Simulation summary

1. B1 zinc(II) oxide, -0.75% uniaxial strain along [001]: PET-OMat-S (machine-learned potential) E$_{strain}$ 0.204 meV atom⁻¹, uniaxial normal stress (compression negative) -0.813 GPa
2. Y4LaIn3O12 in P-1: evGW0@r2SCAN calculated electronic band gap 4.47 eV
3. Co$_4$PtPd$_4$ in I4/mmm, on the lattice of Co4PtNi4: PBEsol+DMFT calculated electronic band gap 0.00 eV
4. GaAlN$_2$ in P3m1, P3m1 order with 38% unlike pairs: r2SCAN meta-GGA E$_{form}$ -1.18 eV per atom
5. Cd$_4$ZnS$_5$ in I$\bar{4}$m2, -2.4% biaxial strain in the (001) plane: DFT (PBEsol) atomic volume 23.2 Å³/atom
6. lanthanum lutetium oxide in R$\bar{3}$c: SCAN E$_{form}$ -3.83 eV per atom
7. C$_7$H$_4$BrNSe in P2$_1$: DD-r2SCANH calculated E$_g$ (direct) 4.407 eV
8. SrVF$_6$ in Fm$\bar{3}$m: DFT (PBEsol) E$_{form}$ -3.28 eV per atom
9. C18H8N4O2 in C2/m, +2% uniaxial strain along [100]: AK13 calculated E$_g$ (direct) 2.175 eV
10. Li$_5$AsO$_5$ in C2/m: DFT-LDA atomic volume 8.6 Å³/atom
11. Ba$_2$TiO$_2$S$_2$ in P2$_1$/m: MACE-MPA-0 (machine-learned potential) bulk modulus B 35 GPa
12. Ti$_2$Nb$_2$MoNi in P4mm, +3% biaxial strain in the (110) plane: r2SCAN meta-GGA atomic volume 16.1 Å³/atom
13. NbW$_2$Mo$_4$ in C2/m, at 12 GPa: r2SCAN meta-GGA density of states within about 0.2 eV of the Fermi energy 0.446 states/eV per atom
14. lutetium(III) sulfide in R$\bar{3}$m, -1% biaxial strain in the (0001) plane: rev-vdW-DF2 atomic volume 24.5 Å³/atom
15. ZrIr2SiGe in I4mm: r2SCAN meta-GGA atomic volume 16.1 Å³/atom
16. InAl$_5$As$_4$Sb$_2$ in P3m1: PBE0 calculated electronic band gap 1.04 eV
17. Mo$_4$AlGeC$_2$ in P$\bar{6}$m2: DFT (PBEsol) C33 359.0 GPa, C44 126.2 GPa, ν$_{VRH}$ 0.284, speed of sound (longitudinal, polycrystalline) 6.639 km s⁻¹, isotropic aggregate V$_S$ 3.647 km s⁻¹, Debye temperature Θ$_D$ from the average sound velocity 514.0 K
18. C$_{10}$H$_{14}$MgN$_4$O$_8$ in P$\bar{1}$: HSE06+D3 distance from N to its farthest first-shell neighbor 1.327 Å
19. Pt7Ge in Fm-3m, -1% uniaxial strain along [110]: r2SCAN meta-GGA atomic volume 15.3 Å³/atom
20. LaPd$_4$Al$_2$ in I4/mmm: MACE-MPA-0 (machine-learned potential) atomic volume 17.7 Å³/atom
21. CsCl-type plutonium telluride: WC density of states within about 0.2 eV of the Fermi energy 1.986 states/eV per atom, Fermi velocity averaged over the Fermi surface 0.953 10⁵ m/s, spin polarisation of the electronic states near the Fermi level 93.88 %, maximum local spin moment 5.309 μB
22. CrPd$_2$Zn$_6$ in C2/m: PBEsol+DMFT maximum PM-phase persistent d-shell moment 3.862 μB, largest instantaneous d-shell magnetic moment 3.998 μB
23. RbSnTe2 in I4/mcm, on the lattice of KSnTe2: HLE17 density of states within about 0.2 eV of the Fermi energy 0.365 states/eV per atom
24. Ta2V3Rh in R-3m: HSE06 hybrid DFT density of states within about 0.2 eV of the Fermi energy 0.747 states/eV per atom, Voigt–Reuss–Hill shear modulus 85.17 GPa, VRH Young's modulus 228.7 GPa, C11 350.4 GPa, C12 189.0 GPa, C13 171.9 GPa
25. C$_{10}$H$_7$F$_2$N$_3$O in P$\bar{1}$: PBEsol+D3(BJ) calculated E$_g$ (direct) 3.234 eV
26. Al$_8$P$_5$As$_3$ in Amm2: HSE06 hybrid DFT calculated E$_g$ (direct) 2.123 eV, m$_h$* (harmonic average over directions) 0.317 m₀, Voigt–Reuss–Hill shear modulus 48.44 GPa, VRH Young's modulus 122.1 GPa, ν$_{VRH}$ 0.260, Vickers hardness H$_V$ from an empirical formula 7.314 GPa
27. Mg$_2$Cu in P4/mmm: DFT (PBEsol) density of states within about 0.2 eV of the Fermi energy 0.386 states/eV per atom, Fermi velocity averaged over the Fermi surface 9.257 10⁵ m/s, relative total energy (P$\bar{3}$m1 phase taken as zero) -76.33 meV atom⁻¹
28. Ni$_7$Al in I4/mmm: EAM (force field) atomic volume 11.4 Å³/atom
29. MgZnO$_2$ in Pna2$_1$: MACE-MPA-0 (machine-learned potential) atomic volume 12.2 Å³/atom
30. CaPd$_6$Bi in Amm2: r2SCAN meta-GGA density of states within about 0.4 eV of the Fermi energy 0.435 states/eV per atom, configurational energy (P4/mmm ordering taken as zero) -5.930 meV atom⁻¹
31. BeCdHgTe$_3$ in P3m1: HSE06 hybrid DFT electron effective mass m* 0.10 m₀
32. gamma-TiCu in P4/nmm, +0.75% shear strain between [110] and [001]: PET-MAD-S 1.6 (machine-learned potential) E$_{strain}$ 0.240 meV atom⁻¹, shear stress τ 0.694 GPa